{"formula": "orthorhombic Cu2 Sn1 Te3", "sg": "Imm2", "xc": "DFT-r2SCAN", "bulk modulus [GPa]": 51}
{"formula": "BaSrCeBiO6", "sg": "P-1", "case": "(112) surface", "xc": "r2SCAN+rVV10", "surface energy [J/m2]": 0.76}